Simulation summary

SrZnS2 (space group Pca21) by DFT-r2SCAN -> volumetric mass density 3.76 g/cm³, energy relative to competing phases 44 meV per atom, cohesion energy 3.97 eV atom⁻¹